compound; system; theory; remark; result
Ru-decorated Σ13(510)/[001] STGB in bcc-Mo; substituting for Mo, 3.95 solute atoms per nm²; PBEsol + Landauer transport; "the same calculation in r2SCAN missed its lab check on pure metals' clean boundaries; may not be converged"; "RA_doped − RA_clean 0.092 fΩ m²; areal resistance 0.652 fΩ m²; R̄ 45.4 %; Landauer conductance per unit area 0.6954 ×10¹⁵ S/m²"
Mg at the Σ9 (221)[1-10] symmetric tilt grain boundary in fcc Cu; substituting for Cu, 1.3 solute atoms per nm²; PBEsol + Landauer transport; "the same calculation in r2SCAN missed its lab check on pure metals' clean boundaries; may not be converged"; "RA_doped − RA_clean -0.009 fΩ m²; areal resistance 0.237 fΩ m²; R̄ 21.3 %; Landauer conductance per unit area 0.8974 ×10¹⁵ S/m²"
interstitial-site C at the 64° asymmetric boundary joining (8 9̄ 1 12) and (3 2 5̄ 1̄8) grain surfaces in Ru (hcp); site ranked 1 of 106 from the most stable by a learned potential, 0.8 solute atoms per nm²; LAK + Landauer transport; the same calculation in r2SCAN missed its lab check on pure metals' clean boundaries; "RA_doped − RA_clean 0.015 fΩ m²; areal resistance 0.714 fΩ m²; mean electron reflectivity seen from the (8 9̄ 1 12) grain 54.3 %; mean electron reflectivity seen from the (3 2 5̄ 1̄8) grain 56.2 %; Landauer conductance per unit area 0.7745 ×10¹⁵ S/m²"